DFT results

monoclinic CdAg2GeSe4 (C2)
functional: PET-OMat-S (machine-learned potential)
volume per atom: 27.4 Å3/atom

tetragonal ordered CdS0.5Se0.5 (P4/mmm), (001) plane strained biaxially by -1%
functional: WC
remark: doubtful
density of states N(E) averaged over approximately EF ± 0.2 eV: 0.109 states/eV per atom